DFT results

compound  symmetry  case  method  root-mean-square displacement of the atoms from their lattice sites [Å]  largest principal strain against the perfect crystal at equal volume (in any cell, uncertain by up to 2 points) [%]
Ta  Im-3m  randomly placed Cu atoms on Ta sites, 6.0 per 100 lattice sites  PBEsol  0.05  0.4
cobalt silicide (CoSi2)  Fm-3m, No. 225  Ni randomly substituted for Co, 75% of Co sites, equivalent to 25.1 per 100 total lattice sites  PBEsol  0.02  0.3